A neutral N vacancy defect (next to 6 Ti) in Cr<sub>2</sub>Ti<sub>3</sub>C<sub>2</sub>N<sub>3</sub> in R-3m, rhombohedral (40-atom cell) was studied in PBEsol+DMFT, where its largest long-lived d-shell local moment in the paramagnetic state equals 2.015 μ_B and its largest instantaneous d-shell magnetic moment equals 2.591 μ_B.